Simulation summary

[DFT (PBE)] PbSnO3 (Amm2), uniaxially strained by -3% along [001]: longest distance from Sn to its first shell of neighbours = 2.106 Å, mean transverse strain = 0.738 %
[r2SCAN meta-GGA] SnPbHf2O6 (Amm2): longest distance from Sn to its first shell of neighbours = 2.154 Å
[DFT (PBEsol)] Mg14SnSb (Amm2), -2.4% biaxial strain in the (001) plane: longest distance from Sn to its first shell of neighbours = 3.317 Å, strain normal to the (001) plane = 1.716 %
[DFT (PBEsol)] ordered Sn0.5Ge0.5 (F222), under biaxial strain of -1.2% in the (100) plane: longest distance from Sn to its first shell of neighbours = 3.069 Å, strain normal to the (100) plane = 0.998 %
[DFT (PBEsol)] SnGeO4 (Cmmm), +1.5% uniaxial strain along [001]: longest distance from Sn to its first shell of neighbours = 2.068 Å, mean transverse strain = -0.515 %
[DFT (PBE)] Sr3Ru2SnO9 (Cmmm), under biaxial strain of +0.75% in the (001) plane: longest distance from Sn to its first shell of neighbours = 2.070 Å, strain normal to the (001) plane = -0.384 %
[r2SCAN meta-GGA] ordered Sn0.4Ge0.2Si0.4 (Imm2), uniaxially strained by +1.2% along [100]: longest distance from Sn to its first shell of neighbours = 2.765 Å, mean transverse strain = -0.244 %
[DFT (PBE)] La2PtAlSn2 (Imm2): longest distance from Sn to its first shell of neighbours = 2.661 Å
[DFT (PBE)] Ag2CuSn (P21/m), +1.2% biaxial strain in the (001) plane: longest distance from Sn to its first shell of neighbours = 3.194 Å, strain normal to the (001) plane = -2.065 %
[DFT (PBEsol)] SrSnS3 (Pnma), uniaxially strained by +4.5% along [100]: longest distance from Sn to its first shell of neighbours = 2.624 Å, mean transverse strain = -1.331 %
[DFT (PBE)] Ag11CuSn4 (Amm2): longest distance from Sn to its first shell of neighbours = 3.130 Å
[DFT (PBE)] Si6CSn5 (Cm), uniaxially strained by -1.2% along [100]: longest distance from Sn to its first shell of neighbours = 3.279 Å, mean transverse strain = 0.329 %
[rVV10] Sn2AsBr (Amm2), external pressure of 1.5 GPa: longest distance from Sn to its first shell of neighbours = 3.126 Å, change in volume = -4.463 %
[rev-vdW-DF2] ordered Sn0.5Ge0.5S (Pmn21): longest distance from Sn to its first shell of neighbours = 2.665 Å
[DFT (PBEsol)] MgSnH3 (Cmcm), external pressure of 2 GPa: longest distance from Sn to its first shell of neighbours = 2.469 Å, change in volume = -4.654 %
[DFT (PBEsol)] ordered Sn0.125Si0.875C (Cm), under biaxial strain of +1% in the (001) plane: longest distance from Sn to its first shell of neighbours = 2.140 Å, strain normal to the (001) plane = -0.310 %